Computed values

Within TASK, KLiZn3O4 in Cm is found to have a computed direct–fundamental bandgap difference (TASK) of 0.00 eV.

Ba$_2$S$_4$Zr in No. 139 was studied in TASK, where its computed direct–fundamental bandgap difference (TASK) equals 0.12 eV.

tetragonal CaO$_3$Ti was studied in TASK, where its computed direct–fundamental bandgap difference (TASK) equals 0.00 eV.

Within TASK, AgIn5Se4S4 in P-42m is found to have a computed direct–fundamental bandgap difference (TASK) of 0.19 eV.